- Ag7GeO4 (space group F-43m): r2SCAN meta-GGA crystallographic density Dx 6.74 g/cm3, cohesion energy 3.28 eV per atom, N(EF) 0.572 per eV per atom
- CsSn (space group C2/c), temperature: 300, doping: 20: a constant relaxation time in r2SCAN S (n-type, 10²⁰ cm⁻³, 300 K, constant τ) -158 μV/K, S (p-type, 10²⁰ cm⁻³, 300 K, constant τ) 239 μV/K
- CsMnVO4 (space group R-3m): PBE+U crystallographic density Dx 3.45 g/cm3
- NdSbTe (space group P4/nmm): the learned potential PET-OMat ΔE_MLIP (lowest alternative structure found minus the crystal, each at its MLIP-relaxed geometry) 25 meV/atom
- TlCu2Br3 (space group Cmcm): HSEsol net magnetization 0.00 μB per atom
- BeB2S4 (space group I-42m): r2SCAN meta-GGA heat of formation -0.61 eV per atom
- LiNiIr2 (space group Imm2): r2SCAN meta-GGA heat of formation -0.13 eV per atom
- SrPbMnO4 (space group P4/mbm): r2SCAN+rVV10 maximum local moment m_max 2.44 Bohr magnetons, saturation magnetic polarisation Js 0.00 T, absolute value of the spin polarization at EF 0.0 %, energy by which FM order is favored over the best competing order -44 meV per magnetic atom